## gaseous Sb(OMe)3, name: trimethoxoantimony
binary-encounter-Bethe (BEB) theory on G0W0 levels//ωB97X-D3(BJ) results
remark: this method missed its lab check
peak total electron-impact ionization cross section: 18.7 Å²

## reaction WH2Cp2(g) + 10 O2(g) → W(s) + 10 CO2(g) + 6 H2(g)
ωB97M(2) with measured sublimation enthalpies results
remark: the same calculation in ωB97M-V missed its lab check
reaction enthalpy at 298 K: -42.28 eV

## reaction Ti(CH3CH(CH3)O)4(g) + 3 Al(CH3)3(g) → Al3Ti(s) + 4 CH3CHCH2(g) + 5/3 CH3CCH(g) + 4 CO(g) + 73/6 H2(g)
ωB97M-V with measured sublimation enthalpies and rev-vdW-DF2's formation energy of the solid results
remark: this method missed its lab check
reaction enthalpy at 298 K: 15.65 eV

## unsupported 8-cation-layer (101) slab cleaved from ferroelectric o-ZrO2 (Pca21), polar axis: c, cell area: 37 Å², adsorbed H2O: 3 per face, H⁺ moved from positive to negative face: 1
r2SCAN on r2SCAN+rVV10 geometries results
remark: not checked against measurements; the bare film is only metastable
energy change from the bare film (per cell, taking up H2O, negative if favorable): -9.502 eV

## amorphous In-Zn-O with In:Zn = 2:1, Zn atom (neighbours O at 1.96, 1.97, 2.01 and 2.02 Å; nearest metal Zn at 2.75 Å; 2.35 Å from the defect) at interstitial H (charge +1; as a hydroxyl; nearest metals Zn at 2.3 Å, In at 2.6 Å, In at 2.7 Å, In at 2.7 Å and In at 2.8 Å)
r2SCAN ΔSCF results
remark: not checked against measurements; a learned potential made the glass; the structure isn't a minimum in HSE06; without the cell's charged background, about 0.2 eV higher per unit of positive charge
core-level Zn 2p binding-energy shift (relative to its element's mean in the defect-free film): 0.38 eV

## GaN, nearest-neighbor Al_{Ga}–Mn_{Ga} pair, charge q = 0, electron spin 2, symmetry ≈ Cs
DD-PBE0 on HSE06 geometries results
net spin on all the Al atoms: 0.01 electrons
net spin on all the Ga atoms: 0.10 electrons
net spin on all the Mn atoms: 3.76 electrons
net spin on all the N atoms: 0.13 electrons

## CdTe, point defect Te_{Cd}, defect charge of 0
r²SCAN results
remark: such values missed their lab check, which had only other elements
initial-state Cd 3d binding-energy shift from the perfect crystal (one atom 5.0 Å from the defect's centre): -0.19 eV
initial-state Cd 3d binding-energy shift from the perfect crystal (mean over 2 atoms 5.1 Å from the defect's centre): -0.19 eV

## amorphous In-Zn-O with In:Zn = 1:3, O atom (neighbours Zn at 1.89 Å (which has 3 O), Zn at 1.95 Å (4 O), Zn at 1.97 Å (5 O), In at 2.14 Å (5 O); 2.17 Å from the defect) at an O vacancy (charge 0; the missing O was bonded to 1 In and 3 Zn; nearest metals In at 1.7 Å, Zn at 1.8 Å, Zn at 2.1 Å, Zn at 2.5 Å and In at 3.3 Å)
r2SCAN ΔSCF results
remark: not checked against measurements; a learned potential made the glass; it may ionize in a larger cell
core-level O 1s binding-energy shift (relative to its element's mean in the defect-free film): 0.04 eV

## AlN in P63mc, O on N's site at the threading screw (c-type) dislocation, Burgers vector [0001], line along [0001], lowest core structure found, one defect per 10.0 Å of line
r²SCAN results
remark: this method missed its lab check in Si
binding energy to the dislocation (positive if they attract, Fermi level 1.18 eV above the valence band): 1.60 eV
binding energy to the dislocation (positive if they attract, Fermi level 3.33 eV above the valence band): 2.61 eV

## BaZrO3 in Pm-3m, cleavage on the (110) plane, cubic perovskite structure, a cut that shares one atomic plane's atoms between the two sides, with O outermost on both sides
r²SCAN results
remark: not checked against measurements
relaxed work of separation (both faces together, in the 1×1 cell): 2.79 J/m²

## an α-In2Se3-type monolayer of AlInS3 (S-Al-S-In-S from the bottom), the polar form is the one with its fourfold metal below, uniform polarization reversal at fixed lattice
GGA-PBEsol results
remark: not checked against measurements
switching barrier (from the polar form): 161.12 meV per 5-atom cell
switching barrier (back from the reversed form): 46.90 meV per 5-atom cell

## interstitial H near the interface of Al2O3 on cation-terminated In0.5Ga0.5As(001), 4.4 Å into the amorphous Al2O3 from interface 1, the upper cation-terminated (001) face of In0.5Ga0.5As against Al2O3, bonded to 1 O at charge +1, bonded to 1 Al at charge -1
HISS results
remark: one site in one model; not converged with the cell's size; its depth differs with its charge; the same calculation in HSE06 missed its lab check
effective correlation energy U (charge 0): -4.45 eV